DFT results

crystal	system	theory	remark	result
substitutional N on an O site near the amorphous Al₂O₃/amorphous InGa₃Zn₂O₈ interface	interface 1, depth 0.2 Å into a-InGa₃Zn₂O₈, CN(Al) = 1, CN(Ga) = 1, CN(Zn) = 1	HSE	one site in one model; a nearby site is lower; a lower state of another sort isn't counted; includes a wider rearrangement of the stack; not converged with the cell's size; this method missed its lab check	thermodynamic charge-state transition energy (+4/+3) measured from the valence band top of amorphous InGa₃Zn₂O₈ 1.40 eV; energy from the +4/+3 transition level up to the amorphous InGa₃Zn₂O₈ CBM 1.46 eV; thermodynamic charge-state transition energy (+4/+3) measured from the valence band top of amorphous Al₂O₃ 1.14 eV; energy from the +4/+3 transition level up to the amorphous Al₂O₃ CBM 4.29 eV; thermodynamic charge-state transition energy (+3/+2) measured from the valence band top of amorphous InGa₃Zn₂O₈ 1.76 eV; energy from the +3/+2 transition level up to the amorphous InGa₃Zn₂O₈ CBM 1.10 eV
substitutional W on an Ga site near the amorphous HfO₂/amorphous InGa₃Zn₂O₈ interface	0.9 Å deep in the a-InGa₃Zn₂O₈ layer measured from interface 2, bonded to 4 O	r²SCAN	one site in one model; one charge is only metastable; the glass itself may hold the carrier; includes a wider rearrangement of the stack; not converged with the cell's size	thermodynamic charge-state transition energy (+3/+2) measured from the valence band top of amorphous InGa₃Zn₂O₈ 2.02 eV